Calculated properties

Gd substituting for Zr at the 180° domain wall on (010) in ferroelectric orthorhombic (Pca2_1) ZrO2, tetragonal mode preserved across the wall, polar layers in registry, charge state -1, defect at (0, 0, 0) in the nonpolar parent cell, one defect per 54 Å² of wall, wall motion with O remaining inside its cation tetrahedron; r2SCAN+rVV10 (remark: not checked against measurements; the wall slides freely from some places; uncorrected for its images' field, which can attract the wall); domain-wall step barrier through the defect, easier direction 0.081 eV; activation energy for the domain wall to step through the defect (harder direction) 0.198 eV; ΔE_barrier for the DW to pass the defect, overall, easier direction 0.272 eV; overall energy barrier for the domain wall to pass the defect, harder direction 0.342 eV
an O vacancy in amorphous In-Zn oxide (In:Zn = 1:5), 150-atom sample no. 2; HISS (remark: a learned potential made the glass; not checked against measurements; a lower path may be missing); long-range E_m from the lowest-energy site in the +2 charge state 1.90 eV
Σ3 (112)[1-10] symmetric tilt grain boundary of CsCl-structured RuAl with substitutional P on Ru sites, solute concentration per unit boundary area: 1.15 nm⁻²; DFT (r2SCAN) (remark: not checked against measurements); lowest segregation energy relative to the same kind of site in bulk RuAl (negative if bound) -1.03 eV
beryllium–tantalum neutral-atom pair in isolation, head-on impact, CM-frame energies, lowest electronic state obtained; scalar-relativistic Hartree-Fock (remark: not checked against measurements); minimum internuclear distance at a collision energy of 300 eV 0.579 Å; minimum internuclear distance at a collision energy of 1000 eV 0.385 Å; minimum internuclear distance at a collision energy of 3000 eV 0.246 Å
an isolated pair of neutral Mg and Hg atoms, lowest electronic state found, spin-unrestricted; scalar-relativistic CCSD(T) (remark: unlike r2SCAN's); net number of unpaired spins at a separation of 0.8 Å 0.00; net number of unpaired spins at a separation of 1.4 Å 0.00; net number of unpaired spins at a separation of 1.5 Å 0.00
4H-silicon carbide (space group P6_3mc), Mn substituting for Si, ground-state structure at each charge state q; DFT (r2SCAN) (remark: not checked against measurements); (+/0) defect level above the top of the valence band 0.98 eV; pressure derivative of the (+1/0) level position above the valence-band maximum 10 meV/GPa; pressure coefficient of the (+1/0) transition level relative to the conduction band, as depth below the CBM -8 meV/GPa
step in which adsorbed RhCl(CO)2 and adsorbed H react to give adsorbed Rh(CO)2 and adsorbed HCl on Rh(111); rev-vdW-DF2 (remark: this method puts whole depositions too far uphill); reaction energy at infinite separation of the adsorbed species 1.27 eV
an isolated pair of neutral Pd atoms, lowest electronic state found, spin-unrestricted; scalar-relativistic MP2 (remark: unlike r2SCAN's); net number of unpaired spins at a separation of 0.8 Å 2; net number of unpaired spins at a separation of 1.8 Å 0.00; net number of unpaired spins at a separation of 2 Å 0.00
an O vacancy near the interface of amorphous HfO2 on amorphous In2O3, 6.5 Å into the amorphous In2O3 from interface 2, at a site bonded to 4 In, Fermi level at the VBM of amorphous In2O3, against O2 molecules; DFT (r2SCAN) (remark: one site in one model; not converged with the cell's size; not checked against measurements); formation energy for a defect charge of +1 2.50 eV; formation energy for a defect charge of 0 3.73 eV
ZrSi (space group Cmcm), off-center Si on Zr's site; r2SCAN + defect scattering theory (remark: not checked against measurements); Tr(Δρ_0)/(3c) (c → 0) 35.9 μΩ cm per at.%; a-axis residual resistivity per atomic percent in the dilute limit 43.4 μΩ cm per at.%; b-axis residual resistivity per atomic percent in the dilute limit 34.7 μΩ cm per at.%; dilute-limit defect resistivity per at.% for current along c 29.5 μΩ cm per at.%
hydroxylated m-ZrO2(-111), bridging OH coverage 4.5 nm⁻², reaction O-H* + Ru(EtCp)2 → O-Ru(EtCp)* + EtCpH (Ru(EtCp)2 = bis(ethylcyclopentadienyl)ruthenium), surface cell area 1.33 nm²; rev-vdW-DF2//r2SCAN+rVV10 (remark: not checked against measurements); reaction energy with the products still adsorbed, referenced to the separated reactants 0.38 eV; reaction energy between isolated reactants and isolated products 1.92 eV; net reaction energy with reactants and products at infinite separation and the surface annealed 1.35 eV; desorption energy of the gaseous by-product 1.54 eV
AlH(N(CH3)2)2 adsorbed on Al/Sc-terminated Al3Sc(111); r2SCAN+rVV10//rev-vdW-DF2 (remark: the same calculation in rev-vdW-DF2 missed its lab check on binding energies); Gibbs free energy change on adsorption (harmonic) at 200 °C and 10 Pa -0.81 eV; Gibbs free energy change on adsorption (harmonic) at 300 °C and 10 Pa -0.52 eV; Gibbs free energy change on adsorption (harmonic) at 400 °C and 10 Pa -0.24 eV